Computed values

Calculations on a substitutional Cu impurity at the Ga site in α-gallium oxide (R-3c) with r2SCAN with HSE06 band edges (remark: this method missed its lab check on levels) yield a zero phonon line (hole capture at charge -1) of 2.77 eV, a relaxation energy (hole capture at charge -1) of 0.86 eV, a mean phonon energy (hole capture at charge -1) of 59 meV, a lower bound on the Huang Rhys factor (hole capture at charge -1) of 14.5, a classical barrier to nonradiative capture (hole capture at charge -1) of 1.06 eV and an emission width at 300 K (hole capture at charge -1) of 0.59 eV.

Calculations on a substitutional As impurity at the F site in fluorite calcium fluoride with DD-RSH-CAM (remark: a charge may not be stable) yield a zero phonon line (electron capture at charge +3) of 6.79 eV, a relaxation energy (electron capture at charge +3) of 2.41 eV, an emission peak if radiative (electron capture at charge +3) of 4.38 eV and an emission width at 300 K (electron capture at charge +3) of 0.92 eV.

With r2SCAN with HSE06 band edges + a polaron self-interaction correction, we obtain for a substitutional Ca impurity at the In site in monoclinic ordered In0.125Al0.875N (Cm) (alloy with an ordered atomic arrangement) (remark: this method missed its lab check on levels) a zero phonon line (electron capture at charge 0) of 3.01 eV, a relaxation energy (electron capture at charge 0) of 0.70 eV, a mean phonon energy (electron capture at charge 0) of 71 meV, a lower bound on the Huang Rhys factor (electron capture at charge 0) of 9.8, a classical barrier to nonradiative capture (electron capture at charge 0) of 1.93 eV and an emission width at 300 K (electron capture at charge 0) of 0.56 eV.

Calculations on interstitial Cl in ferroelectric LiTaO3 (R3c) with r2SCAN with HSE06 band edges (remark: a lower state may be missing) yield a zero phonon line (electron capture at charge 0) of 3.23 eV, a relaxation energy (electron capture at charge 0) of 1.79 eV, a mean phonon energy (electron capture at charge 0) of 48 meV, a lower bound on the Huang Rhys factor (electron capture at charge 0) of 36.8, a classical barrier to nonradiative capture (electron capture at charge 0) of 0.29 eV and an emission width at 300 K (electron capture at charge 0) of 0.81 eV.

With hybrid DFT (HSE06), we obtain for a substitutional F impurity at the S site in 2H-tungsten disulfide (P63/mmc) (remark: this method missed its lab check on levels) a zero phonon line (electron capture at charge +1) of 0.98 eV, a relaxation energy (electron capture at charge +1) of 0.51 eV, a mean phonon energy (electron capture at charge +1) of 25 meV, a lower bound on the Huang Rhys factor (electron capture at charge +1) of 20.1, a classical barrier to nonradiative capture (electron capture at charge +1) of 0.11 eV and an emission peak if radiative (electron capture at charge +1) of 0.47 eV.

Calculations on Ti on Hf's site in HfZrO4 (Cmmm) with hybrid DFT (HSE06) (remark: this method missed its lab check on levels) yield a zero phonon line (hole capture at charge -1) of 3.56 eV, a relaxation energy (hole capture at charge -1) of 1.19 eV, a mean phonon energy (hole capture at charge -1) of 75 meV, a lower bound on the Huang Rhys factor (hole capture at charge -1) of 15.7, a classical barrier to nonradiative capture (hole capture at charge -1) of 1.18 eV and an emission peak if radiative (hole capture at charge -1) of 2.37 eV.

Calculations on a substitutional Ru impurity at the Ga site in cubic gallium arsenide with r2SCAN with HSE06 band edges yield a zero phonon line (electron capture at charge +1) of 0.70 eV.

Calculations on the Cu interstitial in rhombohedral yttrium oxyfluoride (R-3m) with r2SCAN with HSE06 band edges (remark: a lower state may be missing) yield a zero phonon line (electron capture at charge +2) of 5.01 eV, a relaxation energy (electron capture at charge +2) of 1.17 eV, a mean phonon energy (electron capture at charge +2) of 57 meV, a lower bound on the Huang Rhys factor (electron capture at charge +2) of 20.5, a classical barrier to nonradiative capture (electron capture at charge +2) of 3.16 eV and an emission width at 300 K (electron capture at charge +2) of 0.68 eV.

Calculations on Ni on Al's site in In3AlAs4 (P-43m) (an ordered alloy) with hybrid DFT (HSE06) (remark: this method missed its lab check on levels) yield a zero phonon line (electron capture at charge 0) of 0.88 eV, a relaxation energy (electron capture at charge 0) of 0.20 eV, a mean phonon energy (electron capture at charge 0) of 22 meV, a lower bound on the Huang Rhys factor (electron capture at charge 0) of 9.1, a classical barrier to nonradiative capture (electron capture at charge 0) of 0.58 eV and an emission peak if radiative (electron capture at charge 0) of 0.68 eV.

Calculations on a substitutional Sn impurity at the Ti site in rutile titanium dioxide with DD-RSH-CAM (remark: not converged with the cell's size) yield a zero phonon line (electron capture at charge +1) of 3.38 eV, a relaxation energy (electron capture at charge +1) of 1.35 eV, a mean phonon energy (electron capture at charge +1) of 57 meV, a lower bound on the Huang Rhys factor (electron capture at charge +1) of 23.6, a classical barrier to nonradiative capture (electron capture at charge +1) of 0.76 eV and an emission peak if radiative (electron capture at charge +1) of 2.03 eV.

Calculations on the Si interstitial in diamond (carbon) with r2SCAN with HSE06 band edges (remark: a lower state may be missing; not converged with the cell's size) yield a zero phonon line (hole capture at charge -1) of 2.98 eV, a relaxation energy (hole capture at charge -1) of 0.37 eV, a mean phonon energy (hole capture at charge -1) of 124 meV, a lower bound on the Huang Rhys factor (hole capture at charge -1) of 3.0, a classical barrier to nonradiative capture (hole capture at charge -1) of 4.65 eV and an emission width at 300 K (hole capture at charge -1) of 0.51 eV.

With r2SCAN with HSE06 band edges, we obtain for the Mn interstitial in zincblende Ge0.5Si0.5 (F-43m) (remark: a lower state may be missing) a zero phonon line (hole capture at charge 0) of 0.72 eV, a relaxation energy (hole capture at charge 0) of 0.12 eV, a mean phonon energy (hole capture at charge 0) of 34 meV, a lower bound on the Huang Rhys factor (hole capture at charge 0) of 3.6, a classical barrier to nonradiative capture (hole capture at charge 0) of 0.73 eV and an emission width at 300 K (hole capture at charge 0) of 0.20 eV.

Calculations on a substitutional P impurity at the Ga site in cubic gallium antimonide with DD-RSH-CAM (remark: an unsure finite-size correction) yield a zero phonon line (electron capture at charge +1) of 0.56 eV.

Calculations on the N interstitial in normal spinel magnesium aluminate with hybrid DFT (HSE06) (remark: a lower state may be missing; this method missed its lab check on levels) yield a zero phonon line (hole capture at charge -1) of 3.76 eV, a relaxation energy (hole capture at charge -1) of 1.75 eV, a mean phonon energy (hole capture at charge -1) of 86 meV, a lower bound on the Huang Rhys factor (hole capture at charge -1) of 20.2, a classical barrier to nonradiative capture (hole capture at charge -1) of 0.58 eV and an emission peak if radiative (hole capture at charge -1) of 2.01 eV.

Calculations on a substitutional F impurity at the S site in 3R-molybdenum disulfide (R3m) (Wyckoff 3a site, 3-fold coordinated by Mo, mean neighbour distance 2.40 Å) with r2SCAN+rVV10 with HSE06 band edges (remark: this method missed its lab check on levels) yield a zero phonon line (electron capture at charge +1) of 0.73 eV, a relaxation energy (electron capture at charge +1) of 0.23 eV, a mean phonon energy (electron capture at charge +1) of 18 meV, a lower bound on the Huang Rhys factor (electron capture at charge +1) of 12.7, a classical barrier to nonradiative capture (electron capture at charge +1) of 0.27 eV and an emission width at 300 K (electron capture at charge +1) of 0.26 eV.

Calculations on a substitutional Sn impurity at the Y site in orthorhombic yttrium fluoride with r2SCAN with HSE06 band edges (remark: this method missed its lab check on levels) yield a zero phonon line (hole capture at charge 0) of 5.20 eV, a relaxation energy (hole capture at charge 0) of 2.07 eV, a mean phonon energy (hole capture at charge 0) of 49 meV, a lower bound on the Huang Rhys factor (hole capture at charge 0) of 41.8, a classical barrier to nonradiative capture (hole capture at charge 0) of 1.19 eV and an emission width at 300 K (hole capture at charge 0) of 0.87 eV.

With hybrid DFT (HSE06), we obtain for a substitutional Ba impurity at the Ga site in CuAu-ordered Ga0.5Al0.5As (P-4m2) (alloy with an ordered atomic arrangement) (remark: not checked against measurements) a zero phonon line (electron capture at charge 0) of 1.18 eV, a relaxation energy (electron capture at charge 0) of 0.26 eV, a mean phonon energy (electron capture at charge 0) of 22 meV, a classical barrier to nonradiative capture (electron capture at charge 0) of 0.84 eV, an emission peak if radiative (electron capture at charge 0) of 0.93 eV and an emission width at 300 K (electron capture at charge 0) of 0.28 eV.

Calculations on a substitutional As impurity at the Y site in cubic yttrium oxide (Ia-3) (Wyckoff 8a site, 6-fold coordinated by O, mean neighbour distance 2.28 Å) with r2SCAN with HSE06 band edges yield a zero phonon line (hole capture at charge -2) of 3.94 eV, a relaxation energy (hole capture at charge -2) of 1.11 eV, a mean phonon energy (hole capture at charge -2) of 47 meV, a lower bound on the Huang Rhys factor (hole capture at charge -2) of 23.6, a classical barrier to nonradiative capture (hole capture at charge -2) of 1.82 eV and an emission width at 300 K (hole capture at charge -2) of 0.63 eV.

Calculations on the Pd interstitial in h-boron nitride with hybrid DFT (HSE06) (remark: a lower state may be missing; this method missed its lab check on levels) yield a zero phonon line (electron capture at charge +1) of 3.99 eV, a relaxation energy (electron capture at charge +1) of 0.55 eV, a mean phonon energy (electron capture at charge +1) of 97 meV, a classical barrier to nonradiative capture (electron capture at charge +1) of 5.45 eV, an emission peak if radiative (electron capture at charge +1) of 3.45 eV and an emission width at 300 K (electron capture at charge +1) of 0.56 eV.

Calculations on interstitial Ni in wurtzite AlN (P63mc) with r2SCAN with HSE06 band edges (remark: a lower state may be missing) yield a zero phonon line (electron capture at charge +1) of 2.89 eV, a relaxation energy (electron capture at charge +1) of 0.83 eV, a mean phonon energy (electron capture at charge +1) of 73 meV, a lower bound on the Huang Rhys factor (electron capture at charge +1) of 11.4, a classical barrier to nonradiative capture (electron capture at charge +1) of 1.26 eV and an emission width at 300 K (electron capture at charge +1) of 0.62 eV.

Calculations on Fe on Cd's site in wurtzite CdS (P63mc) with r2SCAN+rVV10 with HSE06 band edges (remark: this method missed its lab check on levels) yield a zero phonon line (hole capture at charge 0) of 1.17 eV, a relaxation energy (hole capture at charge 0) of 0.27 eV, a mean phonon energy (hole capture at charge 0) of 35 meV, a lower bound on the Huang Rhys factor (hole capture at charge 0) of 7.6, a classical barrier to nonradiative capture (hole capture at charge 0) of 0.76 eV and an emission width at 300 K (hole capture at charge 0) of 0.30 eV.

With hybrid DFT (HSE06), we obtain for the Al interstitial in rhombohedral ordered PbZr0.5Ti0.5O3 (R3m) (remark: a lower state may be missing; a charge may not be stable; this method missed its lab check on levels) a zero phonon line (hole capture at charge +2) of 3.27 eV, a relaxation energy (hole capture at charge +2) of 0.95 eV, a mean phonon energy (hole capture at charge +2) of 81 meV, a lower bound on the Huang Rhys factor (hole capture at charge +2) of 11.7, a classical barrier to nonradiative capture (hole capture at charge +2) of 1.42 eV and an emission peak if radiative (hole capture at charge +2) of 2.32 eV.

Calculations on H on Si's site in FeSi-type RuSi (P213) with DD-RSH-CAM (remark: an unsure finite-size correction; a charge may not be stable; a less sure level; this method missed its lab check on levels) yield a zero phonon line (electron capture at charge -2) of 0.28 eV, a relaxation energy (electron capture at charge -2) of 0.06 eV, an emission peak if radiative (electron capture at charge -2) of 0.23 eV and an emission width at 300 K (electron capture at charge -2) of 0.13 eV.

Calculations on Hf on Ge's site in Ge4Se3S (P-1) (an ordered alloy, on the 2i site with 1 S + 2 Se neighbours at a mean 2.53 Å) with DD-RSH-CAM (remark: a lower state may be missing; a less sure level) yield a zero phonon line (hole capture at charge +1) of 0.78 eV, a relaxation energy (hole capture at charge +1) of 0.22 eV, a mean phonon energy (hole capture at charge +1) of 22 meV, a classical barrier to nonradiative capture (hole capture at charge +1) of 0.37 eV, an emission peak if radiative (hole capture at charge +1) of 0.57 eV and an emission width at 300 K (hole capture at charge +1) of 0.26 eV.

Calculations on a substitutional Ru impurity at the Zn site in zincblende zinc telluride with r2SCAN+rVV10 with HSE06 band edges yield a zero phonon line (electron capture at charge 0) of 1.18 eV, a relaxation energy (electron capture at charge 0) of 0.17 eV, a mean phonon energy (electron capture at charge 0) of 19 meV, a lower bound on the Huang Rhys factor (electron capture at charge 0) of 8.9, a classical barrier to nonradiative capture (electron capture at charge 0) of 1.50 eV and an emission width at 300 K (electron capture at charge 0) of 0.23 eV.

Calculations on Mo on Te's site in α-TeO2 (P41212) with r2SCAN with HSE06 band edges yield a zero phonon line (electron capture at charge +1) of 2.15 eV, a relaxation energy (electron capture at charge +1) of 0.97 eV and an emission width at 300 K (electron capture at charge +1) of 0.58 eV.

With hybrid DFT (HSE06), we obtain for the Al interstitial in macedonite (lead titanate) (remark: a lower state may be missing; this method missed its lab check on levels) a zero phonon line (hole capture at charge +2) of 2.50 eV, a relaxation energy (hole capture at charge +2) of 0.98 eV, a mean phonon energy (hole capture at charge +2) of 79 meV, a lower bound on the Huang Rhys factor (hole capture at charge +2) of 12.4, a classical barrier to nonradiative capture (hole capture at charge +2) of 0.59 eV and an emission peak if radiative (hole capture at charge +2) of 1.52 eV.

Calculations on the Cr interstitial in rhombohedral lithium niobate (R3c) with DD-RSH-CAM (remark: a lower state may be missing; a charge may not be stable; the guest may have taken a host atom's site; this method missed its lab check on levels) yield a zero phonon line (electron capture at charge +4) of 4.80 eV, a relaxation energy (electron capture at charge +4) of 1.18 eV, a mean phonon energy (electron capture at charge +4) of 80 meV, a lower bound on the Huang Rhys factor (electron capture at charge +4) of 14.7, a classical barrier to nonradiative capture (electron capture at charge +4) of 2.78 eV and an emission peak if radiative (electron capture at charge +4) of 3.62 eV.

With DD-RSH-CAM, we obtain for the Mg interstitial in monoclinic Al7BN8 (Cm) (alloy with an ordered atomic arrangement) (remark: a lower state may be missing; the guest may have taken a host atom's site; the carriers may be the host's own; a charge may not be stable; this method missed its lab check on levels) a zero phonon line (hole capture at charge +1) of 3.58 eV, a relaxation energy (hole capture at charge +1) of 1.51 eV, an emission peak if radiative (hole capture at charge +1) of 2.07 eV and an emission width at 300 K (hole capture at charge +1) of 0.86 eV.

Calculations on a substitutional Nb impurity at the Hf site in zircon-type hafnium silicate with r2SCAN with HSE06 band edges (remark: this method missed its lab check on levels) yield a zero phonon line (hole capture at charge 0) of 3.97 eV, a relaxation energy (hole capture at charge 0) of 0.88 eV, a mean phonon energy (hole capture at charge 0) of 94 meV, a lower bound on the Huang Rhys factor (hole capture at charge 0) of 9.4, a classical barrier to nonradiative capture (hole capture at charge 0) of 2.70 eV and an emission width at 300 K (hole capture at charge 0) of 0.70 eV.

With r2SCAN+rVV10 with HSE06 band edges, we obtain for a substitutional Mo impurity at the Ge site in cristobalite-like germanium diselenide (I-42d) a zero phonon line (electron capture at charge +1) of 1.47 eV, a relaxation energy (electron capture at charge +1) of 0.24 eV, a mean phonon energy (electron capture at charge +1) of 23 meV, a lower bound on the Huang Rhys factor (electron capture at charge +1) of 10.2, a classical barrier to nonradiative capture (electron capture at charge +1) of 1.57 eV and an emission width at 300 K (electron capture at charge +1) of 0.27 eV.

Calculations on Ce on Si's site in Si2ON2 (Cmc21) with DD-RSH-CAM (remark: not checked against measurements) yield a zero phonon line (hole capture at charge -1) of 4.38 eV, a relaxation energy (hole capture at charge -1) of 1.28 eV, a mean phonon energy (hole capture at charge -1) of 85 meV, a classical barrier to nonradiative capture (hole capture at charge -1) of 1.89 eV, an emission peak if radiative (hole capture at charge -1) of 3.11 eV and an emission width at 300 K (hole capture at charge -1) of 0.80 eV.